Crystal  Case  Method  Remark  Distance from O to the nearest host atom [Å]  First-shell coordination number of O
an extra O atom in amorphous Ru50Zr50  mean over cells, at the most stable site  DFT-r2SCAN  a most stable site has a host atom moved to another place, and a lower one may have been missed; a learned potential made the glass  2.12  5